Calculated properties

formula	symmetry	case	method	remark	result
demicheleite-(Cl) (BiSCl)	Pnma	neutral S vacancy, 24-atom cell, from the pure elements	PBEsol+D3	doubtful: it includes the strain energy of another functional's geometry	formation energy 1.88 eV
tetragonal ordered BeSe0.5S0.5	P-4m2	-	GGA-PBE	-	ε_∞ (isotropic average) 5.639; orientationally averaged refractive index in the long-wavelength limit 2.375; signed birefringence (n_ε − n_ω) 0.000